Simulation summary

Q: What does PBEsol give for CsLiAg₂Br₄ in I222?
A: The relative permittivity ε_r (electronic contribution, averaged over directions) is 3.659 and the orientationally averaged refractive index in the long-wavelength limit is 1.913.

Task: estimate the LDA result for CsCaIrH6 in F-43m.
Answer: relative permittivity ε_r (electronic contribution, averaged over directions) 3.913, orientationally averaged refractive index in the long-wavelength limit 1.978 and birefringence n_∥ − n_⊥ relative to the optic axis 0.000

Q: What does r2SCAN give for Cs₂SnBrCl₃I₂ in Fmm2 (+3% biaxial strain in the (100) plane, other dimensions held)?
A: The relative permittivity ε_r (electronic contribution, averaged over directions) is 3.071 and the orientationally averaged refractive index in the long-wavelength limit is 1.752.

Task: estimate the PBEsol result for Ac₂NTeI in C2/m (remark: doubtful).
Answer: relative permittivity ε_r (electronic contribution, averaged over directions) 6.969 and orientationally averaged refractive index in the long-wavelength limit 2.640

Q: What does LDA give for half-Heusler ZrRuTe (remark: doubtful)?
A: The relative permittivity ε_r (electronic contribution, averaged over directions) is 17.01 and the orientationally averaged refractive index in the long-wavelength limit is 4.125.

Task: estimate the r2SCAN+D3(BJ)-ATM result for Sc2ZnGeN4 in I-4 (+2.4% biaxial strain in the (110) plane, other dimensions held).
Answer: relative permittivity ε_r (electronic contribution, averaged over directions) 6.135 and orientationally averaged refractive index in the long-wavelength limit 2.477

Task: estimate the AK13 result for SrPbHf₂S₄O₂ in Imm2.
Answer: relative permittivity ε_r (electronic contribution, averaged over directions) 6.091 and orientationally averaged refractive index in the long-wavelength limit 2.468

Task: estimate the PBEsol result for Zn4S2SeTe in I-42m (remark: doubtful).
Answer: relative permittivity ε_r (electronic contribution, averaged over directions) 7.261, orientation-averaged phonon thermal conductivity at 300 K 12.84 W m-1 K-1, lattice thermal conductivity perpendicular to the c axis at 300 K 13.51 W m-1 K-1, lattice thermal conductivity in the c direction at 300 K 11.50 W m-1 K-1, lattice thermal conductivity (κ_xx + κ_yy + κ_zz)/3 at 300 K with one isotope per element 13.36 W m-1 K-1 and orientationally averaged refractive index in the long-wavelength limit 2.695

Task: estimate the PBEsol result for TlInCl₃ in R3.
Answer: relative permittivity ε_r (electronic contribution, averaged over directions) 4.288 and orientationally averaged refractive index in the long-wavelength limit 2.071

Q: What does GAM give for MgCN2 in I-42d?
A: The relative permittivity ε_r (electronic contribution, averaged over directions) is 2.772, the orientationally averaged refractive index in the long-wavelength limit is 1.665 and the birefringence n_∥ − n_⊥ relative to the optic axis is 0.336.

Task: estimate the EV93 result for NaLa₂NbO₆ in R3.
Answer: relative permittivity ε_r (electronic contribution, averaged over directions) 4.461, orientationally averaged refractive index in the long-wavelength limit 2.112 and birefringence n_∥ − n_⊥ relative to the optic axis -0.071

Q: What does r2SCAN+D3(BJ) give for InScGe₂O₇ in C2 (on the lattice of YScGe2O7)?
A: The relative permittivity ε_r (electronic contribution, averaged over directions) is 3.634 and the orientationally averaged refractive index in the long-wavelength limit is 1.906.

Q: What does PBEsol give for In₂AlP₂As in P3m1 (remark: doubtful)?
A: The relative permittivity ε_r (electronic contribution, averaged over directions) is 10.71, the orientation-averaged phonon thermal conductivity at 300 K is 31.09 W m-1 K-1, the lattice thermal conductivity perpendicular to the c axis at 300 K is 33.61 W m-1 K-1, the lattice thermal conductivity in the c direction at 300 K is 26.03 W m-1 K-1, the lattice thermal conductivity (κ_xx + κ_yy + κ_zz)/3 at 300 K with one isotope per element is 31.20 W m-1 K-1 and the orientationally averaged refractive index in the long-wavelength limit is 3.273.

Q: What does r2SCAN+D4 give for Cs₄KCuO₂Se in P4/mmm (remark: doubtful)?
A: The relative permittivity ε_r (electronic contribution, averaged over directions) is 3.344 and the orientationally averaged refractive index in the long-wavelength limit is 1.829.

Q: What does r2SCAN give for Ca₃SbBrCl₂ in P4/mmm?
A: The relative permittivity ε_r (electronic contribution, averaged over directions) is 4.267 and the orientationally averaged refractive index in the long-wavelength limit is 2.066.

Q: What does PBEsol give for Lu₄N₂TeSSe in Cm (remark: doubtful)?
A: The relative permittivity ε_r (electronic contribution, averaged over directions) is 8.234 and the orientationally averaged refractive index in the long-wavelength limit is 2.869.